Computed values

1. PbThF$_{6}$ [P-6, #174]: hybrid DFT (HSE06) E$_{f}$ -3.6 eV atom⁻¹
2. KTlTe$_{2}$ [I4/mcm, #140]: r²SCAN+rVV10 E$_{f}$ -0.7 eV atom⁻¹
3. AcPt2Sn2 [P21/m]: DFT (r2SCAN) E$_{f}$ -1.0 eV atom⁻¹
4. Cu$_{2}$N$_{2}$ICl [Pmn2$_{1}$, #31]: DFT (r2SCAN) E$_{f}$ -0.3 eV atom⁻¹
5. Hf$_{2}$VO$_{5}$ [Cmcm, #63]: DFT (PBE) E$_{f}$ -2.9 eV atom⁻¹
6. Ni$_{3}$Os$_{2}$Ir$_{4}$ [P4/mmm, #123]: DFT (r2SCAN) E$_{f}$ 0.0 eV atom⁻¹
7. Mg2Al2Te2Se3 [P-3m1]: HSE06+D3 E$_{f}$ -1.0 eV atom⁻¹
8. half-Heusler LiBeAs: hybrid DFT (HSE06) E$_{f}$ -0.5 eV atom⁻¹
9. Mg$_{4}$CdS$_{5}$ [I4/m, #87]: HSEsol E$_{f}$ -1.4 eV atom⁻¹
10. chalcopyrite GaAlAs2 [I-42d]: hybrid DFT (HSE06) E$_{f}$ -0.5 eV atom⁻¹
11. ZrTiSe$_{4}$ [P2/m, #10]: r²SCAN+D3 E$_{f}$ -1.4 eV atom⁻¹
12. Rb$_{4}$Au$_{3}$I$_{7}$ [R3m, #160]: DFT (PBE) E$_{f}$ -0.9 eV atom⁻¹
13. tetragonal CsReO$_{4}$ [I4$_{1}$/amd, #141]: DFT (r2SCAN) E$_{f}$ -2.0 eV atom⁻¹ [experiment: CsReO4 (Pnma): formation enthalpy = -1076 kJ/mol (298 K)]
14. Nd2Mn2CuGe4 [C222]: DFT (r2SCAN) E$_{f}$ -0.5 eV atom⁻¹
15. SrHfO$_{3}$ [R-3c, #167]: DFT (PBE) E$_{f}$ -3.3 eV atom⁻¹ [experiment: SrHfO3 (Pnma): formation enthalpy = -426.26 kcal/mol (298 K)]
16. GaOBr [Pca2$_{1}$, #29]: r²SCAN+rVV10 E$_{f}$ -1.6 eV atom⁻¹